Computed values

[r²SCAN] AlGaO3 in C2/c: conduction-band effective mass = 0.35 m_e
[HSE06] Zr3GeP in Cmcm (remark: without LO-TO splitting): highest Γ-point phonon frequency = 480 cm-1